First-principles data

formula, space group, method, result
CsTb(CO₃)₂, C2/c, r2SCAN shifted to the HSE06 gap, "index of refraction at 589 nm for light polarized 20° from the c-axis 1.63; n (E ∥ b, λ = 589 nm) 1.69; 589 nm refractive index along an indicatrix axis inclined at 41° to a 1.73"
KSb(PO4)2, R-3, r2SCAN shifted to the HSE06 gap, refractive index at 589 nm (E ⊥ c) 1.62; refractive index at 589 nm for light polarized along c 1.67
NaCeSeS, R3m, r2SCAN+rVV10 shifted to the HSE06 gap, refractive index at 589 nm (E ⊥ c) 2.25; refractive index at 589 nm for light polarized along c 2.11
CsTlZnF₆, Imma, r2SCAN shifted to the HSE06 gap, "n_a(589 nm) 1.57; n (E ∥ b, λ = 589 nm) 1.53; refractive index at 589 nm for light polarized along c 1.54"
K₂PtSeS, Imm2, r2SCAN+rVV10 shifted to the HSE06 gap, "n_a(589 nm) 2.87; n (E ∥ b, λ = 589 nm) 2.05; refractive index at 589 nm for light polarized along c 2.48"
CsCaBiO₃, P2₁/m, r2SCAN+rVV10 shifted to the HSE06 gap, "index of refraction at 589 nm for light polarized 19° from the c-axis 1.92; 589 nm refractive index along an indicatrix axis inclined at 25° to a 1.96; n (E ∥ b, λ = 589 nm) 2.16"
SnBr₂ (tin(II) bromide), P6₃/m, r2SCAN+rVV10 shifted to the HSE06 gap, refractive index at 589 nm (E ⊥ c) 2.45; refractive index at 589 nm for light polarized along c 2.58
Hg₃UTe₂Br₆, C2/m, r2SCAN+U shifted to the HSE06 gap, "refractive index at 589 nm nearly normal to the ab plane 2.20; n (E ∥ b, λ = 589 nm) 2.46; 589 nm refractive index along an indicatrix axis inclined at 3° to a 2.74"
Sr₃CrN₄, Pmn2₁, r2SCAN shifted to the HSE06 gap, "n_a(589 nm) 2.59; n (E ∥ b, λ = 589 nm) 2.63; refractive index at 589 nm for light polarized along c 2.51"
hilgardite-type Eu₂B₅O₉Br, -, r2SCAN shifted to the HSE06 gap, "n_a(589 nm) 1.73; n (E ∥ b, λ = 589 nm) 1.74; refractive index at 589 nm for light polarized along c 1.71"
CuAsS₂, R3̄, r2SCAN shifted to the HSE06 gap, refractive index at 589 nm (E ⊥ c) 3.33; refractive index at 589 nm for light polarized along c 2.71
K₃LiRhO₄, C2/c, r2SCAN shifted to the HSE06 gap, "n (E ∥ b, λ = 589 nm) 1.96; index of refraction at 589 nm for light polarized 10° from the c-axis 2.00; refractive index at 589 nm for light polarized almost perpendicular to the bc plane 2.29"
SbH₃SO₄F₆, P1̄, r2SCAN+rVV10 shifted to the HSE06 gap, n(589 nm) at 30° from the b axis 1.47; index of refraction at 589 nm for light polarized 34° from the c-axis 1.48; 589 nm refractive index along an indicatrix axis inclined at 10° to a 1.51
Tl₂NbBr₂Cl₄, C2/m, r2SCAN+rVV10 shifted to the HSE06 gap, "n (E ∥ b, λ = 589 nm) 2.19; refractive index at 589 nm nearly normal to the ab plane 2.21; 589 nm refractive index along an indicatrix axis inclined at 4° to a 2.25"
CsNbSe₃, Cmc2₁, r2SCAN+rVV10 shifted to the HSE06 gap, "n_a(589 nm) 3.22; n (E ∥ b, λ = 589 nm) 3.03; refractive index at 589 nm for light polarized along c 4.16"
V₂(PO₄)₃, P2₁/c, r2SCAN+U shifted to the HSE06 gap, "index of refraction at 589 nm for light polarized 14° from the c-axis 2.45; n (E ∥ b, λ = 589 nm) 2.53; 589 nm refractive index along an indicatrix axis inclined at 21° to a 2.65"